First-principles data

RbTlIn₂Cl₄ in P2/m, #10 was studied in mBEEF, where its electron band mass equals 0.48 m0.